{"formula": "Ga2SiTe(110)", "sg": "I-42d", "xc": "the study of adsorption in HSE06 (starting from r2SCAN+rVV10's structures)", "E_ads(H) from HSE06 [eV]": -0.26}
{"formula": "SrPd2Zn2(114)", "sg": "I4/mmm", "xc": "the study of adsorption in HSE06 (starting from r2SCAN's structures)", "E_ads(H) from HSE06 [eV]": -0.607, "E_ads of CO (HSE06) [eV]": -1.00, "ΔE_ads(H) − ΔE_ads(CO) (HSE06) [eV]": 0.39}
{"formula": "Rh3InSnSe2", "sg": "R-3m", "case": "(0001) surface, slab: large", "xc": "the study of adsorption in HSE06 (starting from r2SCAN+rVV10's structures)", "remark": "at this coverage", "E_ads(H) from HSE06 [eV]": -0.65}
{"formula": "Y2Ni3(010)", "sg": "Cmce", "xc": "the study of adsorption in HSE06 (starting from r2SCAN's structures)", "E_ads(H) from HSE06 [eV]": -0.80, "E_ads of CO (HSE06) [eV]": -2.501, "ΔE_ads(H) − ΔE_ads(CO) (HSE06) [eV]": 1.70}
{"formula": "LiRh4Al3(114)", "sg": "I4/mmm", "xc": "the study of adsorption in HSE06 (starting from r2SCAN's structures)", "E_ads(H) from HSE06 [eV]": -0.77, "E_ads(S) from HSE06 [eV]": -1.613, "HSE06 adsorption energy of H relative to that of S [eV]": 0.84}
{"formula": "HfZr5N5(010)", "sg": "C2/m", "xc": "the study of adsorption in HSE06 (starting from r2SCAN's structures)", "E_ads(H) from HSE06 [eV]": -0.674}
{"formula": "4H-SiC", "sg": "P63mc", "case": "(11-20) surface", "xc": "the study of adsorption in HSE06 (starting from r2SCAN's structures)", "E_ads(H) from HSE06 [eV]": -0.93}
{"formula": "La5Cu6", "sg": "Cmmm", "case": "(010) surface", "xc": "the study of adsorption in HSE06 (starting from r2SCAN's structures)", "remark": "on one of two sides that nearly tie", "E_ads(H) from HSE06 [eV]": -0.648}
{"formula": "AcGe2(105)", "sg": "I4_1/amd", "xc": "the study of adsorption in HSE06 (starting from r2SCAN's structures)", "E_ads(H) from HSE06 [eV]": -0.03, "E_ads(S) from HSE06 [eV]": -1.49, "HSE06 adsorption energy of H relative to that of S [eV]": 1.46}
{"formula": "Sr3AlSb3(001)", "sg": "Cmce", "xc": "the study of adsorption in HSE06 (starting from r2SCAN+rVV10's structures)", "E_ads(H) from HSE06 [eV]": 1.08}
{"formula": "kappa-phase Hf9W4Ni(10-10)", "xc": "the study of adsorption in HSE06 (starting from r2SCAN's structures)", "E_ads(H) from HSE06 [eV]": -1.22}
{"formula": "Hf2CuGe2(20-1)", "sg": "C2/m", "xc": "the study of adsorption in HSE06 (starting from r2SCAN's structures)", "E_ads(H) from HSE06 [eV]": -0.606, "E_ads of CO (HSE06) [eV]": -1.03, "ΔE_ads(H) − ΔE_ads(CO) (HSE06) [eV]": 0.42}
{"formula": "chalcopyrite ZnSiAs2(110)", "xc": "the study of adsorption in HSE06 (starting from r2SCAN's structures)", "E_ads(H) from HSE06 [eV]": -0.11}
{"formula": "Ag3Au3In", "sg": "P63/m", "case": "(0001) surface", "xc": "the study of adsorption in HSE06 (starting from r2SCAN's structures)", "E_ads(H) from HSE06 [eV]": 0.12, "E_ads(Cl) from HSE06 [eV]": -0.40, "HSE06 adsorption energy of H relative to that of Cl [eV]": 0.52}
{"formula": "chalcopyrite CuGaTe2(110)", "xc": "the study of adsorption in HSE06 (starting from r2SCAN's structures)", "remark": "at this coverage", "E_ads(H) from HSE06 [eV]": 0.68}
{"formula": "Cu2CdGeTe4", "sg": "I-42m", "case": "(102) surface", "xc": "the study of adsorption in HSE06 (starting from r2SCAN+rVV10's structures)", "remark": "at this coverage", "E_ads(H) from HSE06 [eV]": -0.27}
{"formula": "tetragonal LaVO4(100)", "xc": "the study of adsorption in HSE06 (starting from r2SCAN's structures)", "E_ads(H) from HSE06 [eV]": -0.17}
{"formula": "Ir3Si5(10-1)", "sg": "P2_1/c", "xc": "the study of adsorption in HSE06 (starting from r2SCAN's structures)", "E_ads(H) from HSE06 [eV]": -0.73}
{"formula": "Zr3TiAs4(100)", "sg": "Pm-3m", "xc": "the study of adsorption in HSE06 (starting from r2SCAN's structures)", "remark": "on one of two sides that nearly tie", "E_ads(H) from HSE06 [eV]": 0.25, "E_ads of OH (HSE06) [eV]": -1.026, "ΔE_ads(H) − ΔE_ads(OH) (HSE06) [eV]": 1.28}
{"formula": "HgZnS2(11-20)", "sg": "R3m", "xc": "the study of adsorption in HSE06 (starting from r2SCAN's structures)", "remark": "at this coverage", "E_ads(H) from HSE06 [eV]": 0.75}
{"formula": "ScPt2Si(110)", "sg": "Pnma", "xc": "the study of adsorption in HSE06 (starting from r2SCAN's structures)", "E_ads(H) from HSE06 [eV]": -0.81, "E_ads of CO (HSE06) [eV]": -1.61, "ΔE_ads(H) − ΔE_ads(CO) (HSE06) [eV]": 0.80}
{"formula": "Hf3TiN4", "sg": "R-3m", "case": "(01-18) surface", "xc": "the study of adsorption in HSE06 (starting from r2SCAN's structures)", "E_ads(H) from HSE06 [eV]": -0.713}
{"formula": "La2Ir2Ga(010)", "sg": "Cmce", "xc": "the study of adsorption in HSE06 (starting from r2SCAN's structures)", "E_ads(H) from HSE06 [eV]": -0.46, "E_ads(S) from HSE06 [eV]": -2.605, "HSE06 adsorption energy of H relative to that of S [eV]": 2.15}
{"formula": "Ti6GaC(3-2-12)", "sg": "R-3", "xc": "the study of adsorption in HSE06 (starting from r2SCAN's structures)", "E_ads(H) from HSE06 [eV]": -1.06, "E_ads(S) from HSE06 [eV]": -3.93, "HSE06 adsorption energy of H relative to that of S [eV]": 2.87}
{"formula": "KPd2Sn", "sg": "R-3m", "case": "(0001) surface", "xc": "the study of adsorption in HSE06 (starting from r2SCAN's structures)", "E_ads(H) from HSE06 [eV]": 0.04, "E_ads of CO (HSE06) [eV]": -0.919, "ΔE_ads(H) − ΔE_ads(CO) (HSE06) [eV]": 0.96}
{"formula": "Nd3GaO6", "sg": "Cmc21", "case": "(110) surface", "xc": "the study of adsorption in HSE06 (starting from r2SCAN's structures)", "remark": "at this coverage", "E_ads(H) from HSE06 [eV]": 0.73}
{"formula": "CuInSnS4(110)", "sg": "P4_322", "case": "slab: large", "xc": "the study of adsorption in HSE06 (starting from r2SCAN+rVV10's structures)", "E_ads(H) from HSE06 [eV]": 0.28}
{"formula": "wurtzite BP", "sg": "P63mc", "case": "(10-10) surface", "xc": "the study of adsorption in HSE06 (starting from r2SCAN+rVV10's structures)", "E_ads(H) from HSE06 [eV]": -0.41}
{"formula": "NbMoC", "sg": "Fdd2", "case": "(101) surface", "xc": "the study of adsorption in HSE06 (starting from r2SCAN's structures)", "remark": "on one of two sides that nearly tie", "E_ads(H) from HSE06 [eV]": -0.99, "E_ads(Cl) from HSE06 [eV]": -2.35, "HSE06 adsorption energy of H relative to that of Cl [eV]": 1.36}
{"formula": "BaLa2Te4", "sg": "I-42d", "case": "(100) surface", "xc": "the study of adsorption in HSE06 (starting from r2SCAN+rVV10's structures)", "remark": "at this coverage", "E_ads(H) from HSE06 [eV]": 1.04}
{"formula": "LaCuOTe(102)", "sg": "P4/nmm", "xc": "the study of adsorption in HSE06 (starting from r2SCAN's structures)", "remark": "at this coverage", "E_ads(H) from HSE06 [eV]": 0.87}
{"formula": "ZrTi2Ge(001)", "sg": "Cmcm", "xc": "the study of adsorption in HSE06 (starting from r2SCAN's structures)", "E_ads(H) from HSE06 [eV]": -1.396}